Simulation summary

Q: What does DD-PBE0 on HSE06 geometries give for Os at the Hf position (OsHf) in m-hafnia (charge -1, spin 1/2, about C1 symmetry, nucleus: O with 1 Os at 2.01 Å and 2 Hf at 2.01 to 2.12 Å, 2.01 Å from the atom with the most spin)?
A: The isotropic hyperfine interaction with the oxygen-17 nucleus is -1.90 MHz, the anisotropic part b of the ¹⁷O hyperfine interaction (A∥ = a_iso + 2b) is -6.05 MHz, the ¹⁷O CQ is -3.43 MHz and the atomic spin population (Voronoi partitioning) is 0.041 electrons.

Q: What does PBEsol on HSE06 geometries give for a Cl–H defect pair (Cl(O)–H(i)) in monoclinic zirconium dioxide (charge +1, spin 1/2, on the O site with 3 Zr at a mean 2.09 Å, about C1 symmetry, nucleus: O with 1 H at 0.97 Å and 3 Zr at 2.21 to 2.27 Å, 2.27 Å from the atom with the most spin) (remark: this charge is never the stable one)?
A: The isotropic hyperfine interaction with the oxygen-17 nucleus is 0.62 MHz, the anisotropic part b of the ¹⁷O hyperfine interaction (A∥ = a_iso + 2b) is -1.73 MHz, the ¹⁷O CQ is -5.08 MHz and the atomic spin population (Voronoi partitioning) is 0.020 electrons.

Q: What does DD-PBE0 on HSE06 geometries give for P at the O position (PO) in bixbyite indium(III) oxide [Ia-3, No. 206] (charge +2, spin 1/2, about C1 symmetry, nucleus: O with 4 In at 2.13 to 2.25 Å, 2.95 Å from the atom with the most spin) (remark: this charge is never the stable one)?
A: The isotropic hyperfine interaction with the oxygen-17 nucleus is -13.3 MHz, the anisotropic part b of the ¹⁷O hyperfine interaction (A∥ = a_iso + 2b) is -8.00 MHz, the ¹⁷O CQ is 1.88 MHz and the atomic spin population (Voronoi partitioning) is 0.048 electrons.

Q: What does DD-PBE0 on HSE06 geometries give for Hf on Ge's site in alpha-quartz GeO2 [P3121] (charge +1, spin 1/2, about C1 symmetry, nucleus: O with 2 Ge at 1.71 to 1.75 Å, 2.83 Å from the atom with the most spin)?
A: The isotropic hyperfine interaction with the oxygen-17 nucleus is 1.29 MHz, the anisotropic part b of the ¹⁷O hyperfine interaction (A∥ = a_iso + 2b) is -5.04 MHz, the ¹⁷O CQ is -8.07 MHz and the atomic spin population (Voronoi partitioning) is 0.025 electrons.

Task: estimate the PBEsol on HSE06 geometries result for a Ge–vacancy defect pair (GeY–VY) in bixbyite yttria (charge -1, spin 1/2, on the Y site with 6 O at a mean 2.28 Å and the Y site with 6 O at a mean 2.28 Å, about C1 symmetry, nucleus: O with 2 Y at 2.21 to 2.22 Å, with the most spin) (remark: this charge is never the stable one).
Answer: isotropic hyperfine interaction with the oxygen-17 nucleus -22.0 MHz, anisotropic part b of the ¹⁷O hyperfine interaction (A∥ = a_iso + 2b) -105 MHz, ¹⁷O CQ -12.9 MHz and atomic spin population (Voronoi partitioning) 0.736 electrons

Q: What does DD-PBE0 on HSE06 geometries give for Os at the Ti position (OsTi) in rutile (titanium dioxide) (charge +2, spin 1, about C2h symmetry, nucleus: O with 1 Os at 1.90 Å and 2 Ti at 2.07 Å, 1.9 Å from the atom with the most spin, mean of 2 alike)?
A: The isotropic hyperfine interaction with the oxygen-17 nucleus is -0.27 MHz, the anisotropic part b of the ¹⁷O hyperfine interaction (A∥ = a_iso + 2b) is -5.70 MHz, the ¹⁷O CQ is -3.16 MHz and the atomic spin population (Voronoi partitioning) is 0.062 electrons.

Q: What does PBEsol on HSE06 geometries give for Pd at the Sn position (PdSn) in rutile tin dioxide [P42/mnm, No. 136] (charge -1, spin 1/2, about C2h symmetry, nucleus: O with 1 Pd at 2.04 Å and 2 Sn at 2.05 Å, 2.04 Å from the atom with the most spin, mean of 2 alike)?
A: The isotropic hyperfine interaction with the oxygen-17 nucleus is -23.6 MHz, the anisotropic part b of the ¹⁷O hyperfine interaction (A∥ = a_iso + 2b) is -2.59 MHz, the ¹⁷O CQ is 8.09 MHz and the atomic spin population (Voronoi partitioning) is 0.015 electrons.

Task: estimate the DD-PBE0 on HSE06 geometries result for Sc on Mg's site next to Sc on Mg's site in MgO [Fm-3m] (charge 0, spin 1, about D2h symmetry, nucleus: O with 6 Mg at 2.08 to 2.11 Å, 4.67 Å from the atom with the most spin, mean of 4 alike).
Answer: isotropic hyperfine interaction with the oxygen-17 nucleus -0.37 MHz, anisotropic part b of the ¹⁷O hyperfine interaction (A∥ = a_iso + 2b) -0.12 MHz, ¹⁷O CQ 0.16 MHz and atomic spin population (Voronoi partitioning) 0.001 electrons

Q: What does PBEsol on HSE06 geometries give for S on O's site next to S on O's site in α-quartz SiO2 [P3221] (charge +1, spin 1/2, about C2 symmetry, nucleus: O with 2 Si at 1.60 to 1.62 Å, 2.89 Å from the atom with the most spin, mean of 2 alike)?
A: The isotropic hyperfine interaction with the oxygen-17 nucleus is -8.66 MHz, the anisotropic part b of the ¹⁷O hyperfine interaction (A∥ = a_iso + 2b) is -4.37 MHz, the ¹⁷O CQ is -4.81 MHz and the atomic spin population (Voronoi partitioning) is 0.028 electrons.

Task: estimate the r2SCAN on HSE06 geometries result for a B–O defect pair (BC–OC) in C (carbon) [Fd-3m, No. 227] (charge -2, spin 1/2, about C1 symmetry, nucleus: O with 1 C at 1.34 Å and 1 B at 1.44 Å, part of the defect, 1.99 Å from the atom with the most spin) (remark: in a test radical the isotropic part was over 25% off the all-electron value).
Answer: isotropic hyperfine interaction with the oxygen-17 nucleus -108 MHz and anisotropic part b of the ¹⁷O hyperfine interaction (A∥ = a_iso + 2b) -17.9 MHz

Q: What does HSE06 give for Co at the La position (CoLa) in A-lanthana (charge -1, spin 3/2, about C3v symmetry, nucleus: O with 1 Co at 2.08 Å and 4 La at 2.33 to 3.24 Å, 2.08 Å from the atom with the most spin)?
A: The isotropic hyperfine interaction with the oxygen-17 nucleus is -11.3 MHz, the anisotropic part b of the ¹⁷O hyperfine interaction (A∥ = a_iso + 2b) is -2.83 MHz, the ¹⁷O CQ is -2.66 MHz, the η is 0.00, the atomic spin population (Voronoi partitioning) is 0.055 electrons and the net s-electron spin within the atom's projector augmented-wave sphere is 0.004 electrons.

Task: estimate the HSE06 result for a Mg–H defect pair (Mg(Al)–H(i)) in theta-aluminum oxide [C2/m, No. 12] (charge -1, spin 1/2, on the Al site with 6 O at a mean 1.93 Å, about C1 symmetry, nucleus: O with 1 H at 1.43 Å, 2 Al at 1.75 to 1.87 Å and 1 Mg at 2.06 Å, 1.43 Å from the atom with the most spin) (remark: this charge is never the stable one).
Answer: isotropic hyperfine interaction with the oxygen-17 nucleus -174 MHz, anisotropic part b of the ¹⁷O hyperfine interaction (A∥ = a_iso + 2b) -35.0 MHz, ¹⁷O CQ 2.58 MHz, η 0.36, atomic spin population (Voronoi partitioning) 0.217 electrons and net s-electron spin within the atom's projector augmented-wave sphere 0.020 electrons